{"formula": "interstitial Cu in amorphous SiOCN containing 11% H", "case": "total cell charge +1, mean over cells of the lowest-energy site", "xc": "r²SCAN", "remark": "the glass is a bond-switching model", "atoms-in-molecules (AIM) charge on Cu [e]": 0.63, "total spin magnetic moment [Bohr magnetons]": 0}
{"formula": "one Cu atom on free-standing graphene with a single C vacancy, at 6% biaxial tension", "case": "where it lands", "xc": "r2SCAN+rVV10", "atoms-in-molecules (AIM) charge on Cu [e]": 0.68, "Hirshfeld magnetic moment of Cu [Bohr magnetons]": 0.81, "total spin magnetic moment [Bohr magnetons]": 3, "shortest Cu-C distance [Å]": 1.87}
{"formula": "pristine Cu(111)", "case": "surface Cu atom (bonded to 9 Cu, and to Si of the adsorbate; level with the adsorbate-free surface's top heavy atom; one of 3 alike) beside reacted SiI4 (split into ISi (on Cu) and 3 × I (on Cu)), adsorption density 1.14 nm⁻²", "xc": "r2SCAN on r2SCAN+rVV10 geometries", "remark": "other products may be lower", "Cu Bader charge (ground state) [e]": -0.14, "q_Bader(Cu) with the core hole (hole charge included) [e]": 0.39}
{"formula": "Cu substituted at the Ru position in non-crystalline Ru70Ta30", "case": "site-averaged", "xc": "r²SCAN", "remark": "a learned potential made the glass", "atoms-in-molecules (AIM) charge on Cu [e]": -0.24, "Bader atomic volume of Cu [Å3]": 11.8, "on-site magnetic moment of Cu [Bohr magnetons]": 0.0, "nearest-neighbour distance from Cu [Å]": 2.50}
{"formula": "an extra Cu atom in amorphous TaB2", "case": "relaxed from the largest voids, mean over sites", "xc": "r²SCAN", "remark": "a learned potential made the glass", "Bader charge of Cu at its equilibrium site [e]": 0.01, "Bader volume of Cu at its equilibrium site [Å3]": 10.5, "magnetic moment of Cu at rest [Bohr magnetons]": 0.0, "separation of the copper atom from its closest neighbor in the relaxed state [Å]": 2.04}
{"formula": "Cu adatom on free-standing 1H-phase MoS2 monolayer under 4% biaxial tension with a top-face and a bottom-face S vacancy placed as close as possible", "case": "at its adsorption site", "xc": "r2SCAN+rVV10", "atoms-in-molecules (AIM) charge on Cu [e]": 0.04, "Hirshfeld magnetic moment of Cu [Bohr magnetons]": 0.06, "total spin magnetic moment [Bohr magnetons]": 1, "shortest Cu-Mo distance [Å]": 2.58}
{"formula": "excess Cu atom in non-crystalline Si3N4", "case": "total cell charge +1, mean over cells of the lowest-energy site", "xc": "r²SCAN", "remark": "a learned potential made the glass; the guest binds to a flaw of the glass in some cells", "atoms-in-molecules (AIM) charge on Cu [e]": 0.60, "total spin magnetic moment [Bohr magnetons]": 0}
{"formula": "an extra Cu atom in amorphous In2O3", "case": "charge +2, mean over cells", "xc": "r²SCAN", "remark": "a learned potential made the glass", "Bader charge of Cu in the initial state of the migration [e]": 1.10, "total spin magnetic moment at the initial NEB endpoint [Bohr magnetons]": 1, "dNN(Cu) in the initial state of migration [Å]": 1.92, "host strain energy at the start of the migration path [eV]": 2.84}
{"formula": "Cu on Ru's site in amorphous Ru50Ti50", "case": "mean over sites", "xc": "r²SCAN", "remark": "a learned potential made the glass", "atoms-in-molecules (AIM) charge on Cu [e]": -0.71, "Bader atomic volume of Cu [Å3]": 15.3, "on-site magnetic moment of Cu [Bohr magnetons]": 0.0, "nearest-neighbour distance from Cu [Å]": 2.53}
{"formula": "excess Cu atom in non-crystalline SiO2", "case": "total cell charge +1, mean over cells of the lowest-energy site", "xc": "r²SCAN", "remark": "a learned potential made the glass", "atoms-in-molecules (AIM) charge on Cu [e]": 0.74, "total spin magnetic moment [Bohr magnetons]": 0}
{"formula": "monoclinic HfO2", "sg": "P21/c, No. 14", "case": "Cu(i), charge +1, atom: Cu with 4 O at 1.91 to 2.44 Å and 4 Hf at 2.57 to 2.84 Å, part of the defect", "xc": "r²SCAN", "net Bader charge on Cu in the ground state [e]": 0.64}
{"formula": "Nb", "sg": "Im-3m, No. 229", "case": "vacancy-mediated Cu diffusion, substitutional on the Nb site, paired with V_Nb", "xc": "r²SCAN", "QB(Cu, TS) from Bader charge analysis [e]": -0.66, "Cu magnetic moment at the saddle point [Bohr magnetons]": 0.0, "transition-state relaxation volume [Å3]": -11.9, "nearest copper-niobium distance at the transition state [Å]": 2.75}
{"formula": "extra Cu atom in porous organosilicate glass (SiCOH) with two methyl groups to three Si", "case": "q = +1, mean over supercells", "xc": "r²SCAN", "remark": "the glass is a bond-switching model", "atoms-in-molecules charge of Cu at the migration TS [e]": 0.73, "net spin moment at the migration saddle point [Bohr magnetons]": 0, "nearest-neighbor distance of Cu at the transition state of migration [Å]": 1.80, "distortion energy of the amorphous matrix at the saddle point for migration [eV]": 0.75}
{"formula": "single Cu adatom on free-standing monolayer h-BN with one B monovacancy under 2% biaxial tensile strain", "case": "at its adsorption site", "xc": "r2SCAN+rVV10", "atoms-in-molecules (AIM) charge on Cu [e]": 1.04, "Hirshfeld magnetic moment of Cu [Bohr magnetons]": 0.83, "total spin magnetic moment [Bohr magnetons]": 2, "shortest Cu-N distance [Å]": 1.81}
{"formula": "Ta2C", "sg": "P-3m1, No. 164", "case": "Cu(i) migration", "xc": "r²SCAN", "Q_Bader(Cu), lowest-energy state [e]": -1.44, "magnetic moment of Cu in the lowest-energy state [Bohr magnetons]": 0.0, "defect relaxation volume in the ground state [Å3]": 15.1, "d_min(Cu-Ta) in the lowest-energy configuration [Å]": 2.34, "d_min(Cu-C) in the lowest-energy configuration [Å]": 2.52}
{"formula": "excess Cu atom in non-crystalline CaMgSi2O6", "case": "q = +1, mean over supercells", "xc": "r²SCAN", "remark": "a learned potential made the glass", "Bader charge of Cu in the initial state of the migration [e]": 0.62, "total spin magnetic moment at the initial NEB endpoint [Bohr magnetons]": 0, "dNN(Cu) in the initial state of migration [Å]": 1.83, "host strain energy at the start of the migration path [eV]": 0.95}